Simulation summary

Task: estimate the r2SCAN+rVV10 result for the reaction Zn-O + HF → Zn-F + H-O of one molecule with one Zn-O bond in a-Zn₂SiO₄ (zinc–oxygen bond of 2.09 Å taken as representative, attacked zinc with 4 O neighbours, leaving oxygen bonded to 1 Si and 3 Zn at 89°, 104° and 121° to the bond, in the product) (remark: a learned potential made the glass; other bonds change too; the molecule falls apart with no barrier).
Answer: distance from the attacked Zn to the leaving O 2.87 Å, distance from the attacked Zn to the molecule's F 2.16 Å, distance from the molecule's F to the transferred H 1.35 Å and distance from the leaving O to the transferred H 1.05 Å